DFT results

r²SCAN+rVV10 predicts that Sr2Bi2S5 [P-3m1] has a heat of formation of -1.31 eV/atom. r²SCAN+rVV10 with HSE06 band edges predicts that a Sb-for-Te substitution (Sb_Te) in sulvanite Cu3NbTe4 [P-43m] (in the growth regime where the defect forms most readily) has a formation energy E_f of the defect with charge 0 for a Fermi level at the top of the valence band of 1.40 eV and a formation energy E_f of the defect with charge -1 for a Fermi level at the top of the valence band of 1.64 eV. r²SCAN predicts that a (10-10) slab of hexagonal ZrPtGa [P-62c] (Zr termination above Zr and 2 Pt) has a surface formation energy of 2.11 J/m2. r²SCAN gives the neutral Na vacancy (V_Na) in tetragonal NaCuO [I4/mmm] (under sodium-rich conditions) an E_f of 2.87 eV.